First-principles data

r2SCAN run on Sr2AgGa(010) surface in Amm2, no. 38, t_film = 9.1 Å finished: work function = 2.80 eV
r2SCAN run on HfTiN2 in R-3m, no. 166, selenium substitutional on nitrogen, 1/14 substitution finished: density of states within about 0.4 eV of the Fermi level = 0.410 states/eV per atom
r2SCAN run on Cs2SnBr2Cl4 in I4/mmm, no. 139 finished: lattice constant a = 7.616 Å, lattice constant c = 10.44 Å
HSE06 run on Lu2C3N6 in R32, no. 155, germanium substitutional on nitrogen, 1/18 substitution finished: substitution energy = 4.47 eV